Calculated properties

Mg3NbON3 (Pm-3m), temperature: 600, bands: hse06, doping: 21
functional: Boltzmann transport with scattering in proportion to the density of states (r²SCAN's bands fitted to HSE06's, with spin-orbit coupling)
thermopower at 600 K for electron doping of 10²¹ cm⁻³ in the DOS scattering model: -51 μV K⁻¹
Seebeck coefficient α with DOS-proportional scattering at a p-type doping level of 10²¹ cm⁻³ and 600 K: -3 μV K⁻¹

Sr2AlVO6 (Fm-3m), temperature: 600, bands: hse06, doping: 21
functional: Boltzmann transport with scattering in proportion to the density of states (r²SCAN's bands fitted to HSE06's, with spin-orbit coupling)
thermopower at 600 K for electron doping of 10²¹ cm⁻³ in the DOS scattering model: -147 μV K⁻¹
Seebeck coefficient α with DOS-proportional scattering at a p-type doping level of 10²¹ cm⁻³ and 600 K: 177 μV K⁻¹

AgCu3TiSe4 (P-43m), temperature: 600, doping: 21
functional: scattering in proportion to the density of states in r²SCAN with spin-orbit coupling
thermopower at 600 K for electron doping of 10²¹ cm⁻³ in the DOS scattering model: -212 μV K⁻¹
Seebeck coefficient α with DOS-proportional scattering at a p-type doping level of 10²¹ cm⁻³ and 600 K: 107 μV K⁻¹

Cs3VSe4 (I-43m)
functional: scattering in proportion to the density of states in r²SCAN with spin-orbit coupling
thermopower at 600 K for electron doping of 10²¹ cm⁻³ in the DOS scattering model: -51 μV K⁻¹
Seebeck coefficient α with DOS-proportional scattering at a p-type doping level of 10²¹ cm⁻³ and 600 K: 71 μV K⁻¹

RbCuH2 (C2/c), temperature: 600, doping: 21
functional: scattering in proportion to the density of states in r²SCAN with spin-orbit coupling
thermopower at 600 K for electron doping of 10²¹ cm⁻³ in the DOS scattering model: -13 μV K⁻¹
Seebeck coefficient α with DOS-proportional scattering at a p-type doping level of 10²¹ cm⁻³ and 600 K: 120 μV K⁻¹

HfS2 (hafnium disulfide) (P6_3mc), temperature: 600, doping: 21
functional: scattering in proportion to the density of states in r²SCAN with spin-orbit coupling
thermopower at 600 K for electron doping of 10²¹ cm⁻³ in the DOS scattering model: -133 μV K⁻¹
Seebeck coefficient α with DOS-proportional scattering at a p-type doping level of 10²¹ cm⁻³ and 600 K: 71 μV K⁻¹

Ca3NbON3 (R3m), temperature: 600, bands: hse06, doping: 21
functional: Boltzmann transport with scattering in proportion to the density of states (r²SCAN's bands fitted to HSE06's, with spin-orbit coupling)
thermopower at 600 K for electron doping of 10²¹ cm⁻³ in the DOS scattering model: -92 μV K⁻¹
Seebeck coefficient α with DOS-proportional scattering at a p-type doping level of 10²¹ cm⁻³ and 600 K: 52 μV K⁻¹

NaCu3TiSe4 (P-43m), temperature: 600, doping: 21
functional: scattering in proportion to the density of states in r²SCAN with spin-orbit coupling
thermopower at 600 K for electron doping of 10²¹ cm⁻³ in the DOS scattering model: -106 μV K⁻¹
Seebeck coefficient α with DOS-proportional scattering at a p-type doping level of 10²¹ cm⁻³ and 600 K: 60 μV K⁻¹

K2CuP (Cmcm), temperature: 600, doping: 21
functional: scattering in proportion to the density of states in r²SCAN with spin-orbit coupling
thermopower at 600 K for electron doping of 10²¹ cm⁻³ in the DOS scattering model: 8 μV K⁻¹
Seebeck coefficient α with DOS-proportional scattering at a p-type doping level of 10²¹ cm⁻³ and 600 K: 148 μV K⁻¹

Li2CeP2 (P-3m1), temperature: 600, doping: 21
functional: scattering in proportion to the density of states in r²SCAN with spin-orbit coupling
thermopower at 600 K for electron doping of 10²¹ cm⁻³ in the DOS scattering model: -426 μV K⁻¹
Seebeck coefficient α with DOS-proportional scattering at a p-type doping level of 10²¹ cm⁻³ and 600 K: 192 μV K⁻¹

KNbN2 (R-3m), temperature: 600, bands: hse06, doping: 21
functional: Boltzmann transport with scattering in proportion to the density of states (r²SCAN's bands fitted to HSE06's, with spin-orbit coupling)
thermopower at 600 K for electron doping of 10²¹ cm⁻³ in the DOS scattering model: -40 μV K⁻¹
Seebeck coefficient α with DOS-proportional scattering at a p-type doping level of 10²¹ cm⁻³ and 600 K: 9 μV K⁻¹